Computed values

- CuScTe2 (P2/m): HSE06+D3 net magnetic moment μ 0.00 μB/atom
- KAs₄O₆Br (P6/mmm, No. 191): r²SCAN+rVV10 min. optical phonon freq. (Γ point) 34 cm^-1, highest phonon frequency at Γ with the non-analytical term correction 810 cm^-1, lowest principal value of static ε_r 7.93
- Yb2IrIn8 (P4/mmm): r2SCAN meta-GGA net magnetic moment μ 0.00 μB/atom
- YSeCl (Pmmn, No. 59): r2SCAN meta-GGA ε_∞ 4.48